Calculated properties

With SevenNet-0 (machine-learned potential), we obtain for SrNiPdSn in P6̄m2 a C44 of 17.15 GPa, a Hill-averaged Poisson ratio of 0.282, a polycrystalline longitudinal sound velocity of 3.464 km/s, a S-wave velocity of the polycrystalline material of 1.910 km/s and a θ_D from the mean sound velocity of 223.7 K.

With EAM (force field), we obtain for Ti5Pd2 in I4/mmm (remark: doubtful: it relaxed to a cell whose proportions differ from the given one's by over 8%) a C44 of 77.59 GPa and a Hill-averaged Poisson ratio of 0.390.